{"compound": "Rb2MoWCl12", "space_group": "R-3m", "system": "+3% biaxial strain in the (0001) plane", "method": "DFT-PBEsol", "remark": "doubtful: the average over energy may be far from the value at the Fermi level itself, and can even change the other way", "density of states within about 0.4 eV of the Fermi level [states/eV per atom]": 0.555}
{"compound": "Ti2Fe", "space_group": "Fd-3m", "method": "DFT-r2SCAN", "density of states within about 0.4 eV of the Fermi level [states/eV per atom]": 1.003}
{"compound": "rhombohedral Pb3Si4C2Ge5", "space_group": "R3m", "system": "at the lattice parameters of Sn3Si4C2Ge5", "method": "rSCAN", "density of states within about 0.4 eV of the Fermi level [states/eV per atom]": 0.167}
{"compound": "monoclinic NbFe2Au8", "space_group": "C2/m", "method": "DFT-HSE06", "density of states within about 0.4 eV of the Fermi level [states/eV per atom]": 0.319, "spin polarisation near the Fermi level [%]": -14.24, "largest spin moment on one atom [μB]": 3.431}
{"compound": "trigonal W2VS4Se2", "space_group": "P3m1", "system": "spin polarisation off", "method": "DFT (LDA)", "density of states within about 0.4 eV of the Fermi level [states/eV per atom]": 0.287}
{"compound": "monoclinic Ti7C2N5", "space_group": "C2/m", "system": "at 12 GPa", "method": "TPSS", "density of states within about 0.4 eV of the Fermi level [states/eV per atom]": 0.357}
{"compound": "tetragonal Pd2AuMg", "space_group": "P42/mmc", "system": "+1.5% [110] uniaxial strain", "method": "rev-vdW-DF2", "density of states within about 0.4 eV of the Fermi level [states/eV per atom]": 0.313}
{"compound": "orthorhombic Cu5In2", "space_group": "Cccm", "system": "at the lattice parameters of Ag5In2", "method": "DFT-HSE06", "remark": "doubtful: a control may not isolate what it is meant to, or may not be quite as described", "density of states within about 0.4 eV of the Fermi level [states/eV per atom]": 0.293}